Computed values

A15 IrTi3 (Pm-3n, no. 223)
functional: DFT (PBEsol)
density of states within about 0.4 eV of the Fermi level: 1.302 states/eV per atom

InAl5P3Bi3 (P3m1), on the lattice of InAl5P3Sb3
functional: DFT (PBEsol)
density of states within about 0.4 eV of the Fermi level: 0.170 states/eV per atom